bare Ru(0001), reaction EtSH → C2H5S* + H* (EtSH = ethanethiol), 1.01 nm² cell / r2SCAN+rVV10 (remark: not checked against measurements) / energy of the adsorbed products relative to the separated reactants: -3.37 eV
perovskite-structured SrZrO3, (111) film at 0% biaxial strain, space group Pnma, pseudocubic axes a ≤ b ≤ c / r2SCAN+rVV10 (remark: not checked against measurements) / a: 4.092 Å / lattice constant b: 4.107 Å / lattice constant c: 4.107 Å / formula unit volume Vfu: 69.03 Å3 / mean interoctahedral B–X–B bond angle: 155.7 ° / largest cell-angle deviation Δθ_max from 90°: 0.2 °
C-alloyed polar Pca2₁ HfO2 with C on 3.12% of cation sites, stress-free boundary conditions, one quasirandom Hf31CO64 simulation cell, whole-cell polarization switching that swaps polar and spacer layers / r2SCAN+rVV10 / mean distance moved by the anions relative to the cations: 0.514 Å / effective anion charge averaged over the switching path: -1.93 e
gas-phase reaction Hf(NHMe)(OMe)3 → Hf(OMe)3 + NHMe / r2SCAN-D4//PBE0-D3(BJ) (remark: not checked against measurements) / bond dissociation enthalpy at 298 K: 370.6 kJ mol⁻¹
reaction Cu(acac)2* → Cu(acac)* + acac* on Al-terminated θ-CuAl2(001) precovered with 10.9 O per nm², 1.83 nm² cell, acac: acetylacetonate / harmonic transition-state theory on rev-vdW-DF2 (remark: this method missed its lab check on clean surfaces' barriers; the surface itself rearranges; a bond is so stretched that an adsorbate may be little more than its pieces; the layer rearranges into a higher form than its reference, and a lower one may exist; an adsorbed state may be short-lived; the layer has a lower arrangement that the search missed; counts from the reactant's rearranged layer; the top may be too high, as its layer is in a higher form than the reactant's; only an estimate, as no saddle converged; further bonds break past the saddle) / log₁₀(k_−1/s⁻¹), reverse step, per site with θ = 1 for each reacting adsorbate, T = 300 °C: -4.4
stack of two identically oriented MoSe2 monolayers gliding from the AbA BcB to the AbA CaC arrangement, at 4 GPa vertical pressure, sites listed from the bottom up, capitals for anions / DFT (LDA) (remark: not checked against measurements) / Frenkel-Kontorova shear soliton energy: 1.614 eV/nm / tensile DW energy (FK model): 2.567 eV/nm / Frenkel–Kontorova width of a tensile-type domain wall: 3.53 nm
NEt3 adsorbed on amorphous SiO2 with 2.1 OSiMe3 and 2.1 OH per nm², molecular adsorbate, areal density 0.69 nm⁻² / HSE06-D3//r2SCAN+rVV10 (remark: not checked against measurements; one small patch, and a learned potential made the glass; the surface is metastable, as it has a lower form) / binding energy to the surface (negative if bound): -0.61 eV
pyrrole adsorbed on bare W(110), coverage 0.88 per nm², intact / r2SCAN+rVV10 (remark: this method missed its lab check) / binding energy to the surface (negative if bound): -2.74 eV
4H-silicon carbide, (F_i–F_i) defect complex, 4H polytype, charge -1, spin 1/2, about Cs symmetry, nucleus: C with 4 Si at 1.85 to 1.89 Å, 2.7 Å from the atom with the most spin / PBEsol on HSE06 geometries (remark: this charge is never the stable one) / ¹³C Fermi contact term a: 7.94 MHz / ¹³C anisotropic hyperfine parameter b (A∥ = a + 2b): 1.91 MHz / integrated spin magnetization in the atom's Voronoi volume: 0.016 electrons
a-Ta2O5 (4.7 OH/nm²), reaction aniline → NHPh* + H* (by N-H scission), A = 1.27 nm², P = 10 Pa / transition-state theory on optB88-vdW//r2SCAN+rVV10 (remark: r2SCAN+rVV10 missed its lab check on sticking probabilities; one patch of a glass that a learned potential made; the product can fall back, so it assumes a further step that takes 1 s; the slab has a lower form; with estimated vibrations) / log10 of the net turnover frequency in s⁻¹ at 150 °C, neglecting competing reactions: -10.8 / log10 of the net turnover frequency in s⁻¹ at 250 °C, neglecting competing reactions: -9.0 / log10 of the net turnover frequency in s⁻¹ at 350 °C, neglecting competing reactions: -9.4 / log10 of the net turnover frequency in s⁻¹ at 450 °C, neglecting competing reactions: -10.1
amorphous In-Ga-Zn-O (In:Ga:Zn = 5:1:6), O atom (bonded to 1 In and 3 Zn; 3.85 Å from the defect) at interstitial H (charge +1; as a hydroxyl; nearest metals Zn at 2.4 Å, Zn at 2.5 Å, In at 2.5 Å, Zn at 2.5 Å and Ga at 2.6 Å) / DFT-r2SCAN (remark: not checked against measurements; a learned potential made the glass; without the cell's charged background, about 0.2 eV higher per unit of positive charge; with the core hole its sign may differ) / initial-state O 1s binding energy relative to the average for oxygen in the defect-free film: 0.40 eV / ΔEB(O 1s, initial state) with respect to the same site in the defect-free cell: 0.29 eV
RuO2 in P42/mnm / DFT-r2SCAN (remark: run without spin, though r2SCAN would give the crystal moments) / formation energy: -1.17 eV atom⁻¹; vs expt.: formation enthalpy = -305 kJ/mol
an isolated pair of neutral Ge and Rh atoms, lowest electronic state found, classical scattering by the repulsive part of the potential, by centre-of-mass energy / scalar-relativistic r2SCAN (remark: not checked against measurements) / momentum-transfer cross section at 100 eV: 4.30 Å² / momentum-transfer cross section at 300 eV: 2.78 Å² / momentum-transfer cross section at 1000 eV: 1.51 Å² / momentum-transfer cross section at 3000 eV: 0.810 Å²
bare Mo(110) surface, reaction Mo(PhEt)2 → C16H19Mo* + H* (by C-H scission; Mo(PhEt)2 = bis(ethylbenzene)molybdenum) at a full inhibitor layer of acetic acid (bound by AcOH → C2H3O* + O* + ½ H2; 3.9 per nm²), less one molecule per cell,, 1.54 nm² surface unit cell / r2SCAN+rVV10 (remark: an unconfirmed saddle; the inhibitors move aside, over an unknown barrier) / dTS(C–H), reacting atoms: 1.52 Å / dTS(H–Mo), reacting atoms: 1.83 Å / dTS(C–Mo), reacting atoms: 2.44 Å
silicon dangling bond with three oxygen back bonds near the interface between SiO2 and Si(001) (model 4), 3.8 Å into the amorphous SiO2 from interface 1, total charge 0, reaction: Si• + H2 → Si-H + H / LC-ωPBE + transition-state theory with a kT/h prefactor (remark: one path at one site in one model; the same calculation in HSE06 missed its lab check) / log10(kf/s⁻¹) with zero-point energy correction at 125 °C: 8.9 / log10(kf/s⁻¹) with zero-point energy correction at 400 °C: 10.8 / common logarithm of the zero-point-corrected back-reaction rate in s⁻¹ at 125 °C: 10.4 / common logarithm of the zero-point-corrected back-reaction rate in s⁻¹ at 400 °C: 11.6
gas-phase ion-pair formation e⁻ + AlMe3(OMe2) → AlMe2(OMe2)⁺ + CH3⁻ + e⁻ / B2GP-PLYP-D3(BJ)//ωB97X-D3(BJ) (remark: not checked against measurements) / thermochemical threshold at 0 K: 8.27 eV
CH3CC(a) → CH2CC(a) + H(a) on the Al-terminated (100) face of RuAl / rev-vdW-DF2 (remark: this method missed its lab check) / forward activation barrier from the adsorbed reactant: 1.52 eV
gaseous Mo(NtBu)2Br, name: bromobis(tert-butylimido)molybdenum / ωB97X-D3(BJ) / r(Mo-N) (center to ligand): 1.718 Å / Mo–Br interatomic distance: 2.453 Å / Br–Mo–N valence angle: 120 ° / angle between two Mo–N bonds: 112 °
β-silicon nitride, Se_N, 3-coordinate N site, mean N–Si bond length 1.74 Å, spin-only moments 0 μB (charge +1) and 1 μB (charge 0), charge 0 in a higher-lying local minimum / DFT-r2SCAN (remark: one charge is never the lowest (negative U); such values missed their lab check) / Franck–Condon relaxation energy in charge state +1 after a vertical transition from charge state 0: 1.73 eV / electron–phonon coupling strength (Huang–Rhys factor) in charge state +1, from the geometry of charge state 0: 30 / effective mode energy in charge state +1, one-dimensional +1/0 configuration coordinate: 54 meV / effective mode energy in charge state 0, one-dimensional +1/0 configuration coordinate: 53 meV / FWHM at 0 K of the luminescence from hole capture by a centre of charge 0: 0.79 eV
the gas-phase dissociative electron attachment e⁻ + Co(SiCl3) → Co + SiCl3⁻ / CCSD(T)//ωB97X-D3(BJ) (remark: not checked against measurements) / thermochemical threshold at 0 K: -0.10 eV
H-covered Si(100)-(2×1) at 1 ML (one H per dimer atom), reaction Si-H* + SiMe3(NEt2) → Si-SiMe3* + HNEt2 (ligand exchange on a hydrogen-ended surface), surface cell area 1.18 nm² / ωB97M-V//r2SCAN+rVV10 with a CCSD(T) cluster correction (remark: not checked against measurements) / adsorption energy before reaction (negative if bound): -0.66 eV / reaction energy with both reactants and products at infinite separation: 0.03 eV / energy change from separated reactants to products still adsorbed on the surface: -0.35 eV / energy cost of desorbing the gaseous product from the surface: 0.38 eV
clean (010)-oriented NiSi surface (Pnma convention, b shorter than a and c), surface Si atom (bonded to 4 Ni and Si, and to Cl of the adsorbate; 0.1 Å below the adsorbate-free surface's top heavy atom) beside intact adsorbed SiMeCl3, surface concentration Γ = 0.89 nm⁻² / r2SCAN+rVV10 (remark: the thin slab distorts; the surface is metastable, as it has a lower form; at best metastable, as a reacted form is lower) / smallest bonded Si–Ni distance: 2.25 Å / longest Si–Ni bond length: 2.39 Å / Si–Si bond length: 2.41 Å / Si–Cl(ads) bond length: 2.35 Å
Zr-doped polar orthorhombic (Pca2_1) HfO2 with Zr on 25% of cation sites, the dopants filling adjacent cation planes normal to the polar phase's c axis in turn, unclamped Hf24Zr8O64 supercell, homogeneous polarization inversion via centrosymmetric Pbcm, O shifting across the cation planes / DFT-PBEsol (remark: not checked against measurements) / switching barrier Eb: 161.6 meV per formula unit / ΔE between final and initial polarization states, E_final − E_initial, with dopants kept on their original sites: 0.0 meV per formula unit / ½ΔP on switching, c-axis component: 67.4 μC/cm²
η2-CuAl, single-crystalline, (100) top surface, I ∥ [010], specularity parameter p = 0 at all surfaces / r2SCAN + a Boltzmann size-effect model (remark: not checked against measurements; its bulk resistivity comes from a calculation that missed its lab check) / resistivity of a 5 nm wide square wire at 295 K: 25.6 μΩ·cm / resistivity of a 10 nm wide square wire at 295 K: 14.8 μΩ·cm / resistivity of a 20 nm wide square wire at 295 K: 9.26 μΩ·cm
Al2O3 with an amorphous structure, one Ar atom, lowest-energy interstitial site of one cell, centre 2.31 Å from the nearest pristine host atom, shortest contact with the host Ar···O 2.54 Å, static configuration / r2SCAN+rVV10 (remark: a learned potential made the glass) / Bader atomic charge Q(Ar): -0.04 e / maximum displacement d_max of any glass atom: 0.25 Å / energy cost of deforming the glass: 0.36 eV
amorphous In-Ga-Zn-O (In:Ga:Zn = 2:1:1), O atom (bonded to 3 In; 3.95 Å from the defect) at an O vacancy (charge 0; the missing O was bonded to 3 In and 1 Zn; nearest metals In at 1.8 Å, In at 2.0 Å, Zn at 2.1 Å, In at 2.6 Å and Ga at 3.3 Å) / DFT-r2SCAN (remark: not checked against measurements; a learned potential made the glass; with the core hole its sign may differ) / initial-state O 1s binding energy relative to the average for oxygen in the defect-free film: -0.42 eV / ΔEB(O 1s, initial state) with respect to the same site in the defect-free cell: 0.00 eV
amorphous In-Zn-O with In:Zn = 2:1, Zn atom (neighbours O at 1.90, 1.94, 1.95 and 2.07 Å; nearest metal In at 2.97 Å; 4.34 Å from the defect) at interstitial H (charge 0; as H on metal; nearest metals Zn at 1.7 Å, In at 2.1 Å, Zn at 3.0 Å, Zn at 3.3 Å and In at 3.4 Å) / DFT-r2SCAN (remark: a learned potential made the glass; the structure isn't a minimum in HSE06; this form is never the stable one in HSE06) / s contribution to the local spin moment in the PAW sphere: 0.000 electrons / p-electron spin moment of the atom within its PAW sphere: 0.007 electrons / d-projected spin population within the atomic PAW sphere: 0.016 electrons
HCO adsorbed on Al/Rh-terminated RhAl(110) / rev-vdW-DF2 / minimum adsorbate–surface C–Rh distance: 1.97 Å / minimum adsorbate–surface C–Al distance: 2.50 Å / minimum adsorbate–surface O–Al distance: 1.93 Å / d_C–H of the adsorbed species: 1.11 Å / d_C–O of the adsorbed species: 1.28 Å
HF-mediated Sn–O bond scission in the SnO2 model cluster Sn(OH)3-OSn(OH)3 in water, 3 additional explicit waters, etchant concentration 1 mol/L, via initial coordination of the entering group to the metal / ωB97M-V/C-PCM//B3LYP-D4 (remark: this method missed its lab check; includes the metal's uptake of water; the metal may hold too few waters; forms with a further bridge, which can be much lower, were left out) / relative Gibbs energy of the pre-reactive complex (25 °C, separated reactants as zero): -82.5 kJ mol⁻¹ / free energy of TS1 with respect to the isolated reactants at 25 °C (Sn–F formation with 2 H transfers): -58.9 kJ mol⁻¹ / ΔG(INT) relative to isolated reactants (bond unbroken, new metal-bound group other than H₂O, T = 25 °C): -121.8 kJ mol⁻¹ / Gibbs energy of the Sn–O cleavage transition state (TS2) at 25 °C measured from the reactants at infinite separation: -78.0 kJ mol⁻¹ / relative Gibbs energy of the post-reaction complex (25 °C, separated reactants as zero): -88.9 kJ mol⁻¹
gas-phase dissociative electron attachment e⁻ + Zr(NH2)3(NMe2) → Zr(NH2)2(NMe2) + NH2⁻ / ωB97M-V//ωB97X-D3(BJ) (remark: not checked against measurements) / thermochemical threshold at 0 K: 3.59 eV
Ca and V co-doped wurtzite AlN (16.7% and 8.33% of cation sites, respectively), zero stress, single Al36Ca8V4N48 SQS, lowest-energy unconstrained switching path found, 48 f.u. reversed / HSE06 on r2SCAN+rVV10 geometries (remark: not checked against measurements) / switching barrier Eb: 71.7 meV per formula unit
porous organosilicate glass (SiCOH) with two methyl groups to three Si (modelled as Si27C18O45H54), one Ar atom, at one cell's lowest site, centred 2.91 Å from the nearest atom of the undisturbed glass, closest contact Ar to H 3.00 Å / rev-vdW-DF2 on r2SCAN+rVV10 geometries (remark: not checked against measurements; the glass is a bond-switching model) / energy of solution from the gas phase (negative if energetically favourable): -0.20 eV